First-principles data

compound & space group & system & method & remark & result \\
\hline
hafnium nitride Hf$_2$N & P$\bar{3}$m1, no. 164 & (10$\bar{1}$0) surface plane, 11.1 Å film & r²SCAN+SOC & doubtful: it includes the strain energy of another functional's geometry & specific surface energy 2.8 J m⁻² \\
BaMg$_2$Au intermetallic & Cmcm, no. 63 & (001) surface plane, 12.6 Å film & HSE & - & work function 3.1 eV \\
Hf$_2$TiN$_2$O$_3$ & Amm2, no. 38 & neutral missing hafnium atom (site 2 of 3), 48-atom cell & GGA-PBEsol & doubtful: the moment doesn't fit the electron count, so bands are partly filled on this k-mesh & calculated maximum gap around the Fermi energy 1.740 eV; calculated energy of the lowest unoccupied state relative to the highest occupied state 0.000 eV \\
CdBiS$_2$Cl(100) surface & C2/m, no. 12 & 12.7 Å film & r²SCAN+D3(BJ) & - & specific surface energy 0.6 J m⁻² \\
yttrium iron silicide Y$_2$Fe$_3$Si & P6$_3$/mmc, no. 194 & gadolinium-for-yttrium substitution, 1 in 12 & GGA-PBEsol & - & substitutional energy 0.2 eV \\
YC3O6H3 & R3m & neutral C vacancy, 26-atom cell & MVS & - & calculated energy of the lowest unoccupied state relative to the highest occupied state 1.414 eV \\
cesium gallium phosphide CsGaP & Immm, no. 71 & (100) surface plane, 7.7 Å film & HSE & - & calculated smallest direct gap 1.264 eV \\
NaCaCrH6 & F-43m & Mn substituting for Cr, 1 in 4 & r²SCAN & - & M$_{tot}$ per cell 11 μ_B; highest spin magnetic moment among all atomic sites 2.181 μ_B \\
Y$_6$SbP$_2$S$_3$ & C2/m, no. 12 & tellurium-for-phosphorus substitution, 12.5% Te & v2-sregTM & - & DOS within ~0.4 eV of E$_F$ 0.343 states/eV per atom \\
HfSnPtS6 & P312 & sheet, 1 layer & HISS & - & electron affinity (EA) 4.7 eV \\
ordered Sb$_2$Se$_{0.5}$Te$_{2.5}$(100) surface & Imm2, no. 44 & 8.7 Å film & GGA-PBEsol & - & work function 4.2 eV \\
NbAu$_2$ intermetallic & P6/mmm, no. 191 & (11$\bar{2}$0) surface plane, 4.6 Å film & HLE17 & doubtful: the run may have ended in a false, metastable or unconverged electronic or spin state & DOS within ~0.2 eV of E$_F$ 1.384 states/eV per atom \\
ZrInAl2 & I-4m2 & - & r²SCAN-L & - & DOS within ~0.2 eV of E$_F$ 0.328 states/eV per atom; average Fermi velocity 6.373 10⁵ m/s \\
CaRuIrSi2 & I-4m2 & (100) surface, 8.2 Å film & HSE & - & work function 4.3 eV \\
RhCu$_2$Al$_3$ intermetallic & P4/mmm, no. 123 & silicon-for-aluminum substitution (next to 6 Al, 4 Cu and 4 Rh), 1 in 12 & r²SCAN-L & doubtful: it includes the strain energy of another functional's geometry & substitutional energy 1.2 eV \\
Sc$_2$AsPO$_8$ & Amm2, no. 38 & - & SevenNet-l3i5 (machine-learned potential) & - & incompressibility 80 GPa \\
NaCaClBr$_2$(100) surface & Cmcm, no. 63 & 6.2 Å film & HSEsol & - & calculated band gap 4.8 eV \\
MgIrNiGa intermetallic & F$\bar{4}$3m, no. 216 & - & MS0 & doubtful: it includes the strain energy of another functional's geometry & heat of formation -0.4 eV atom⁻¹ \\
Ge$_2$SnTe$_4$(110) surface & C2/m, no. 12 & 7.7 Å film & r²SCAN & - & mean nearest-neighbor separation 2.705 Å; extent of the slab's atomic coordinates along the surface normal 7.102 Å; shortest nearest-neighbor distance 2.616 Å \\
cubic Gd$_2$O$_3$ & - & erbium-for-gadolinium substitution (site 2 of 2), 1 in 16 & GGA-PBEsol & - & M$_{tot}$ per cell 108 μ_B; highest spin magnetic moment among all atomic sites 6.784 μ_B \\
Ba$_3$Rh$_3$CuIr$_2$Sn$_6$ & F222, no. 22 & - & PET-MAD-S 1.6 (machine-learned potential) & - & isotropic shear modulus μ (Hill approximation) 21.39 GPa; Hill-averaged Young's modulus 57.58 GPa; largest normal-mode wavenumber at the simulation cell's Brillouin-zone center 207.0 cm-1; alloy formation enthalpy from the I$\bar{4}$m2 parent compounds BaRhIrSn$_2$ and BaRhCuSn$_2$ -2.069 meV atom⁻¹; Poisson's ratio ν$_H$ in the Hill approximation 0.346; longitudinal wave velocity of the polycrystalline aggregate 3.250 km/s \\
InGa$_4$Al intermetallic & C2/m, no. 12 & - & WC & doubtful & DOS within ~0.2 eV of E$_F$ 0.392 states/eV per atom \\
LaScGa$_2$ intermetallic & P4/mmm, no. 123 & neutral missing lanthanum atom, 32-atom cell & r²SCAN & - & mean outward relaxation of the nearest neighbours around the defect -0.100 Å; maximum host-atom displacement 0.366 Å \\
Fe$_5$Pt$_3$Pd$_2$ intermetallic & P4/mmm, no. 123 & - & GGA-PBEsol & - & volume per atom 13 Å³ per atom \\